DFT results

* tetragonal VCo4Be3 (P4/mmm, no. 123): r²SCAN shear modulus 142 GPa, E 354 GPa
* cubic Zr3Ni3C (Fd-3m, no. 227): r²SCAN shear modulus 85 GPa, E 220 GPa
* orthorhombic La3Mg7In4 (Immm, no. 71): r²SCAN+rVV10 shear modulus 26 GPa, E 67 GPa
* monoclinic Hg3Se2S (Cc, no. 9): r²SCAN+rVV10 shear modulus 13 GPa, E 35 GPa
* cubic Mn3Co4Ga (Im-3m, no. 229): r²SCAN shear modulus 114 GPa, E 287 GPa
* Sr23BeHf4O32 (Cm): PBEsol shear modulus 53 GPa, E 133 GPa
* monoclinic Er4OsBr4 (C2/c, no. 15): r²SCAN shear modulus 21 GPa, E 54 GPa
* rhombohedral Mo3S4 (R-3, no. 148): r²SCAN+rVV10 shear modulus 31 GPa, E 82 GPa
* tetragonal LaZrRh (I4/mmm, no. 139): r²SCAN+rVV10 shear modulus 25 GPa, E 69 GPa
* cubic CrTi15N16 (Im-3m, no. 229): r²SCAN shear modulus 201 GPa, E 491 GPa
* triclinic ScWO4 (P-1, no. 2): r²SCAN+U shear modulus 75 GPa, E 199 GPa
* tetragonal HfZrC2 (P4/nmm, no. 129): r²SCAN shear modulus 183 GPa, E 437 GPa